A substitutional Sn impurity at the Zn site (SnZn) in sphalerite (zinc sulfide) (total spin moment of 0 μB in the +2 charge state and 1 μB in the +1 charge state) was studied in r2SCAN (remark: such values missed their lab check), where its emission linewidth at 0 K for electron capture by the +2 charge state equals 0.36 eV and its luminescence band width at 0 K for capture of a hole by the defect with charge +1 equals 0.32 eV. Within DD-r2SCAN, a substitutional P impurity at the O site (PO) in monoclinic hafnium oxide (O site surrounded by 3 Hf atoms averaging 2.08 Å away, m_tot(q = +3) = 0 μB, m_tot(q = +2) = 1 μB, q = +3 not in its ground-state configuration) (remark: it has rearranged away from the named sites; one charge is never the lowest (negative U); one vibration describes it poorly; the host also self-traps holes; such values missed their lab check) is found to have a luminescence band width at 0 K for capture of a hole by the defect with charge +2 of 0.41 eV. Y on Si's site in β-Si3N4 in P63/m (net spin 2 μB at charge +1 and 1 μB at charge 0) was studied in HISS (remark: it has rearranged away from the named sites; such values missed their lab check), where its emission linewidth at 0 K for electron capture by the +1 charge state equals 0.68 eV. A Si vacancy neighboring a substitutional F impurity at the C site (VSi–FC) in 4H-silicon carbide (hexagonal (h) C site and quasicubic (k) Si site, spin moment 0 μB (q = -1) and 1 μB (q = -2), metastable at q = -2) was studied in HISS (remark: such values missed their lab check), where its luminescence band width at 0 K for capture of a hole by the defect with charge -2 equals 0.49 eV. A F interstitial defect (F_i) in monoclinic zirconia (spin state with total moment 1 μB for defect charge 0 and 0 μB for defect charge -1, metastable form of the defect at charge -1) was studied in HISS (remark: such values missed their lab check), where its emission linewidth at 0 K for electron capture by the 0 charge state equals 0.68 eV. A substitutional Hf impurity (HfC) in cubic diamond (carbon) (total spin moment of 1 μB in the +1 charge state and 0 μB in the 0 charge state) was studied in DD-r2SCAN (remark: such values missed their lab check), where its emission linewidth at 0 K for electron capture by the +1 charge state equals 0.24 eV and its luminescence band width at 0 K for capture of a hole by the defect with charge 0 equals 0.24 eV. Within HSE06, a substitutional C impurity neighboring a substitutional Au impurity (CSi–AuSi) in diamond cubic silicon in Fd-3m (total spin moment of 0 μB in the +1 charge state and 1 μB in the 0 charge state) (remark: such values missed their lab check) is found to have an emission linewidth at 0 K for electron capture by the +1 charge state of 0.11 eV and a luminescence band width at 0 K for capture of a hole by the defect with charge 0 of 0.10 eV. Within r2SCAN, an Ir interstitial defect (Ir_i) in low quartz (silica) (spin state with total moment 0 μB for defect charge -1 and 1 μB for defect charge -2, metastable form of the defect at charge -1) (remark: such values missed their lab check) is found to have a luminescence band width at 0 K for capture of a hole by the defect with charge -2 of 0.56 eV. Sb on Al's site in alpha-Al2O3 in R-3c (net spin 0 μB at charge 0 and 1 μB at charge -1) was studied in HISS (remark: such values missed their lab check), where its luminescence band width at 0 K for capture of a hole by the defect with charge -1 equals 0.62 eV. Within DD-r2SCAN, a H interstitial defect neighboring an O vacancy (H_i–V_O) in monoclinic gallium oxide (O site surrounded by 3 Ga atoms averaging 1.91 Å away, m_tot(q = +2) = 1 μB, m_tot(q = +1) = 0 μB, q = +1 not in its ground-state configuration) (remark: one charge is never the lowest (negative U); the pair isn't bound at some charges; such values missed their lab check) is found to have an emission linewidth at 0 K for electron capture by the +2 charge state of 0.50 eV. Pt on Ga's site in wurtzite GaN in P63mc (net spin 2 μB at charge +1 and 3 μB at charge 0) was studied in r2SCAN (remark: such values missed their lab check), where its emission linewidth at 0 K for electron capture by the +1 charge state equals 0.37 eV. A substitutional Al impurity at the Si site (AlSi) in sinoite (disilicon dinitride oxide) (total spin moment of 1 μB in the 0 charge state and 0 μB in the -1 charge state) was studied in DD-r2SCAN (remark: such values missed their lab check), where its emission linewidth at 0 K for electron capture by the 0 charge state equals 0.74 eV. A N interstitial defect (N_i) in InGaZnO4 (IGZO) in P2/m (cation-ordered structure, total magnetic moment 1 μB for q = +2 and 2 μB for q = +1, metastable configuration at q = +2) was studied in HISS (remark: one charge is never the lowest (negative U); such values missed their lab check), where its emission linewidth at 0 K for electron capture by the +2 charge state equals 0.38 eV. An O vacancy (VO) in cubic yttrium oxide (total spin moment of 0 μB in the +2 charge state and 1 μB in the +1 charge state) was studied in r2SCAN (remark: the host also self-traps holes; such values missed their lab check), where its luminescence band width at 0 K for capture of a hole by the defect with charge +1 equals 0.47 eV.